Compound & Case & Functional & Remark & Total spin moment in charge state +6 [μB] \\
\hline
V_O + NH near the interface of a-SiO$_{2}$ on a-InGaZnO$_{4}$ (model no. 2) & in the amorphous InGaZnO$_{4}$, 1.3 Å away from interface 2 & hybrid DFT (HSE06) & one site in one model; the passivant doesn't stay bonded at the defect & 0.00 \\